When Y2FeN3 (Immm) is calculated with r2SCAN, the largest atomic magnetic moment is 2.22 Bohr magnetons, the μ0M is 0.00 T and the min(E_non-FM) − EFM is -192 meV per magnetic atom.
We ran HSE06 on rutile-type MnF2 and found that its largest atomic magnetic moment is 4.28 Bohr magnetons, its μ0M is 0.00 T and its min(E_non-FM) − EFM is -22 meV per magnetic atom. As measured, MnF2 (P42/mnm) has an ordered moment of 5 μB (rutile, for Mn).